Computed values

## beta-carborundum, substitutional Cd on the C site, charge state +1, 3 unpaired electrons, free-carrier scattering neglected
PBEsol (partly with r²SCAN force constants) + T-matrix and Boltzmann transport results
remark: the same calculation in r2SCAN missed its lab check on dopants that give free carriers; the defect's scattering is probably a little low; leaves out scattering by the defect's spin or reorientation; may not be converged in the phonon mesh; from a small supercell, whose images affect the defect strongly
κ_lat(300 K) at a defect concentration of 1×10¹⁷ cm⁻³: 478 W/(m K)
lattice component of the thermal conductivity at 300 K with 1 × 10¹⁸ defects per cm³: 461 W/(m K)
lattice thermal conductivity (LTC) with 1 × 10^19 defects/cm^3 at T = 300 K: 375 W/(m K)
phonon thermal conductivity at 300 K and a defect density of 1 × 10²⁰ cm⁻³: 166 W/(m K)